Simulation summary

Formula; Symmetry; System; Method; Remark; Result
a-GaZnO (Ga:Zn = 2:1); -; "Ga atom (bonded to 4 O; 3.02 Å from the defect) at an O vacancy (charge +2; the missing O was bonded to 3 Ga; nearest metals Ga at 2.1 Å, Ga at 2.1 Å, Ga at 2.6 Å, Ga at 2.8 Å and Zn at 2.9 Å)"; HSE06 on r²SCAN geometries; "such values missed their lab check; a learned potential made the glass"; ⁷¹Ga quadrupolar coupling constant C_Q 5.7 MHz
alpha-quartz SiO2; P3221, no. 154; (Zr_Si + H_i) complex, net spin 0 μB at charge +1 and 1 μB at charge 0; r2SCAN; one charge is never the lowest (negative U); "total mass-weighted distortion ΔQ (+1/0) 3.92 amu^½ Å; largest single-atom relaxation between charge states +1 and 0 0.30 Å"